DFT results

Task: estimate the AMSET without the carriers' screening of phonons (r2SCAN's bands fitted to HSE06's, with spin-orbit coupling) result for ZnInSbTe (Pca21) (temperature: 600, bands: hse06, carriers: holes, doping: 19).
Answer: μp at 600 K from AMSET 52 cm2/V·s, second-best-axis μp at 600 K computed with AMSET 48 cm2/V·s, polar optical phonon (POP) fraction of intrinsic hole scattering at 600 K 94 %, intrinsic hole–polar-phonon scattering rate at 600 K 63.7 per ps, hole mobility at p = 10¹⁹ cm⁻³ and 600 K (AMSET) 39 cm2/V·s and σ (p = 10¹⁹ cm⁻³, 600 K, AMSET) 63 S/cm

Q: What does HSE06 hybrid DFT give for BeSc₂S₄ (Fd-3m)?
A: The theoretical direct gap Eg^dir is 1.44 eV.

Task: estimate the Boltzmann transport at a constant relaxation time (r2SCAN's bands fitted to HSE06's, without spin-orbit coupling) result for La₃Au₃Bi₂Sb₂ (I2₁3) (temperature: 900, bands: hse06).
Answer: undoped Seebeck coefficient at 900 K -348 μV/K

Q: What does r2SCAN meta-GGA give for the (10-13) surface of ScTaN2 (P63/mmc)?
A: The surface energy per unit area is 2.62 J/m².

Task: estimate the Boltzmann equation in r2SCAN+rVV10 result for silver antimony telluride (R3m) (temperature: 300).
Answer: mean relative phonon linewidth at 300 K (dispersion-corrected r2SCAN) 11.7 %

Task: estimate the r2SCAN, of the electrons alone, at long wavelengths result for Sr₂ZrO₄ (Pbca).
Answer: Δn 0.018 and index of refraction (n) 1.959

Task: estimate the strained cells' levels (r2SCAN, without spin-orbit coupling) result for ZB gallium arsenide.
Answer: electron deformation potential 9.1 eV

Task: estimate the r2SCAN meta-GGA result for Ni₂SnAs (P-6m2).
Answer: mass per unit volume 8.34 g/cm³, decomposition energy ΔEd (compound minus competing phases) 44 meV atom⁻¹, crystal binding energy relative to isolated atoms 4.10 eV/atom and electronic density of states at the Fermi level N(EF) 0.59 per eV per atom